Calculated properties

At the DFT-r2SCAN level, Ta2MoCN2 (space group Amm2) shows a shear modulus G of 250 GPa and a Young's modulus of 609 GPa.
At the Boltzmann equation in the hybrid HSE06 level, MgGa<sub>2</sub>SiN<sub>4</sub> (space group Pmn2<sub>1</sub>, orthorhombic) (temperature: 300) shows an average lattice thermal conductivity at 300 K (HSE06) of 77.0 W m-1 K-1, a HSE06 Boltzmann-transport lattice thermal conductivity κ<sub>l</sub> along the poorest-conducting direction at 300 K of 71.79 W m-1 K-1, a HSE06 Boltzmann-transport lattice thermal conductivity anisotropy (highest/lowest direction) at 300 K of 1.15, an avg. phonon linewidth/frequency (300 K, BTE, HSE06) of 0.42 % and a proportion of lattice thermal conductivity due to interband phonon tunnelling at 300 K (Boltzmann transport, HSE06) of 0.25 %.